Calculated properties

HSE12s gives marcasite-type RuN2 (uniaxially strained by +1.5% along [001]) a volume of 8.9 Å³/atom.

vdW-DF2 predicts that MoN2F4 in P-1 has a largest spin moment on one atom of 1.699 μB.